{"compound": "tetragonal Zr2SnO6", "space_group": "P4_2/mnm", "method": "r2SCAN meta-GGA", "bulk modulus B_0 [GPa]": 210}
{"compound": "trigonal La5Au2Bi3Sb2", "space_group": "P-3m1", "method": "r²SCAN+D4", "bulk modulus B_0 [GPa]": 64}
{"compound": "orthorhombic ordered CuGa0.5Al0.5Te2", "space_group": "Pmn2_1", "method": "r²SCAN+rVV10", "bulk modulus B_0 [GPa]": 58}
{"compound": "BaYAc2SbTe3", "space_group": "P4/mmm", "method": "r²SCAN+rVV10", "bulk modulus B_0 [GPa]": 51}
{"compound": "triclinic Si4B2O11", "space_group": "P-1", "method": "r²SCAN+rVV10", "bulk modulus B_0 [GPa]": 40}
{"compound": "CsAlAs2Se5", "space_group": "P1", "method": "r2SCAN meta-GGA", "bulk modulus B_0 [GPa]": 13}
{"compound": "tetragonal Cu2AlBS4", "space_group": "I-4", "method": "r2SCAN meta-GGA", "bulk modulus B_0 [GPa]": 103}
{"compound": "orthorhombic Fe3Al2Si4", "space_group": "Cmcm", "method": "r2SCAN meta-GGA", "bulk modulus B_0 [GPa]": 191}
{"compound": "HgBeTe2", "space_group": "I-42d", "method": "r2SCAN meta-GGA", "bulk modulus B_0 [GPa]": 49}
{"compound": "YMo4Ge2", "space_group": "Pnnm", "method": "DFT (PBEsol)", "bulk modulus B_0 [GPa]": 176}
{"compound": "monoclinic InWO4F", "space_group": "C2/c", "method": "r2SCAN meta-GGA", "bulk modulus B_0 [GPa]": 30}
{"compound": "HfZr2C3", "space_group": "P-3m1", "method": "r2SCAN meta-GGA", "bulk modulus B_0 [GPa]": 235}
{"compound": "triclinic NiVO3", "space_group": "P-1", "method": "r²SCAN+U", "bulk modulus B_0 [GPa]": 198}
{"compound": "orthorhombic Mn2ZnB2", "space_group": "Cmmm", "method": "r2SCAN meta-GGA", "bulk modulus B_0 [GPa]": 159}
{"compound": "trigonal PtGaTe3Cl", "space_group": "P-3m1", "method": "r²SCAN+D4", "bulk modulus B_0 [GPa]": 29}
{"compound": "tetragonal NbPt3", "space_group": "I4/mmm", "method": "r²SCAN+rVV10", "bulk modulus B_0 [GPa]": 285}